Simulation summary

[HSE06] intermetallic LaIr₂Al₂, (100) surface slab, about 8 Å thick (on the ordered crystal's own axes), with Ga for the outermost Al: vacuum work function = 3.94 eV